Calculated properties

Compound; Symmetry; Case; observed; Functional; Remark; Result
KLi2Sb; R-3m; -; -; MACE-MPA-0+D3(BJ) (machine-learned potential); -; frequency of the lowest Γ-point optical mode (negative values denote imaginary frequencies) 68.99 cm-1
TiRuFeGe; F-43m; -1.5% uniaxial strain along [001]; -; HISS; -; "theoretical lowest direct band-gap energy E_dir 1.967 eV; strain energy per atom 3.442 meV/atom; σ_uniaxial (tensile > 0) -5.889 GPa"
As3Au4PSr4; Imm2; -; -; r2SCAN; -; frequency of the lowest Γ-point optical mode (negative values denote imaginary frequencies) 25.41 cm-1
Ag10AuPt; Fmmm; +3% biaxial strain in the (100) plane; -; HSEsol; -; "density of states within about 0.4 eV of the Fermi energy 0.236 states/eV per atom; average in-plane stress (tensile positive) 5.285 GPa"
CaCsP; P4/nmm; -0.5% biaxial strain in the (001) plane; -; BEEF-vdW; -; cell volume per atom 36 A^3/atom
AuInTe2; P1; +1.6% biaxial strain in the (001) plane, other dimensions held; AuInTe2 (amorphous): refractive index = 3.8 (film, at 650 nm); r2SCAN; doubtful; "mean high-frequency relative permittivity 9.411; mean long-wavelength refractive index 3.068"
AlB4Re; P6/mmm; -; -; MACE-MPA-0 (machine-learned potential); -; bulk modulus 389 GPa
BaSi; Pnma; -; -; BLYP; -; density of states within about 0.4 eV of the Fermi energy 0.430 states/eV per atom